clean Ru(10-10) surface, reaction HfCl4 → HfCl3* + Cl* at a full inhibitor layer of (dimethylamino)trimethylsilane (bound by SiMe3(NMe2) → SiC5H14N* + ½ H2; 2.2 per nm²), 10 Pa gas pressure, 0.92 nm² cell by transition-state theory on r2SCAN+rVV10 (remark: not checked against measurements; from a constrained structure, not a true saddle; r2SCAN+rVV10's magnetism here may be an artefact; the rate leaves out the wait in a deeper state, so may be far too fast; the top may be a constrained point on the way into the layer; with estimated vibrations) → log₁₀ of the Arrhenius prefactor for the surface reaction starting from the adsorbed state, in s⁻¹, at 250 °C 13.5, log10 of the forward rate constant from the adsorbed state (s⁻¹) at 250 °C 8.9
clean W(110) surface, reaction C3H7O* → C3H6O + H* at a full inhibitor layer of isopropanol (bound by iPrOH → C3H7O* + ½ H2; 4.0 per nm²), A = 1.48 nm² per cell by transition-state theory on r2SCAN+rVV10 (remark: this method missed its lab check on layers' densities and losses; with estimated vibrations) → log10 A_fwd (pre-exponential in s⁻¹, T = 250 °C) 13.5, base-10 logarithm of the forward rate constant in s⁻¹ at 250 °C 5.1
bare (100) face of TiN, Mo(CO)6 adsorbed on a full inhibitor layer of (dimethylamino)dimethyl(octyl)silane (bound by SiMe2(nOct)(NMe2) → SiC12H28N* + ½ H2; 1.1 per nm²), less one molecule per cell,, A = 1.78 nm² per cell by r2SCAN+rVV10 (remark: its electronic state is in doubt) → shortest distance from the molecule's O to the surface's Ti 2.12 Å, shortest distance from the molecule's C to the surface's Ti 2.11 Å, height of the precursor Mo atom above the topmost heavy atom of the undisturbed layer -1.5 Å, net QTAIM (Bader) charge of the adsorbed species -1.43 e
chlorinated (-111) face of monoclinic-phase HfO2 with 2.3 singly coordinated and 6.9 bridging Cl ligands per nm², tricarbonyl(trimethylenemethane)ruthenium adsorbed, 10 Pa gas pressure, 1.31 nm² cell by transition-state theory on HSE06-D3(BJ)//r2SCAN+rVV10 (remark: not checked against measurements; includes the strain of a crowded layer) → lg θ_eq for molecular adsorption at 250 °C, with no reactions considered -7.9
methylated amorphous SiO2 with 2.8 Si-CH3/nm² and 1.4 OH/nm² (model of SiOCH), reaction O-H* + Ir(MeCp)(chd) → O-Ir(MeCp)(chd·H)* (Ir(MeCp)(chd) = (1,3-cyclohexadiene)(methylcyclopentadienyl)iridium), A = 1.45 nm² per cell by r2SCAN+rVV10 (remark: one patch of a glass that a learned potential made; the slab may have a lower form) → H–C separation at the saddle point for the bond that forms 1.14 Å, Ir–O separation at the saddle point for the bond that forms 2.80 Å, d_TS(O–H) of the bond cleaved in the reaction 1.80 Å, minimum possible magnitude of the transition state's imaginary frequency 99 cm^-1
bare Mo(110), AlCl3 adsorbed on a full inhibitor layer of aniline (bound by aniline → C6H6N* + ½ H2; 2.6 per nm²), 1.54 nm² cell, gas at 10 Pa by transition-state theory on optB88-vdW//r2SCAN+rVV10 (remark: not checked against measurements; with estimated vibrations) → lg θ_eq for molecular adsorption at 250 °C, with no reactions considered 0.0
bare Ir(111), reaction [C4H9S]* + MoO2Cl2 → Cl* + [C4H9S]MoO2Cl at a full inhibitor layer of butanethiol (bound by BuSH → C4H9S* + ½ H2; 5.7 per nm²), 1.59 nm² cell by r2SCAN+rVV10 (remark: not checked against measurements) → ΔE, separated reactants → separated products 2.19 eV
clean Cu(111) surface, (tert-butylimido)tris(dimethylamido)tantalum adsorbed on a full inhibitor layer of aniline (bound by aniline → C6H6N* + ½ H2; 5.4 per nm²), less one molecule per cell,, 10 Pa gas pressure, 1.48 nm² cell by transition-state theory on rev-vdW-DF2//r2SCAN+rVV10 (remark: not checked against measurements; with estimated vibrations) → lg θ_eq for molecular adsorption at 250 °C, with no reactions considered -10.9